Simulation summary

GGA-PBEsol gives amorphous Ru50Ti50 (melt-quenched) (remark: a learned potential made the glass) a typical nearest Ru–Ru distance of 2.70 angstrom, a typical nearest-neighbour distance from Ru to Ti of 2.45 angstrom and a typical nearest Ti–Ti distance of 2.83 angstrom.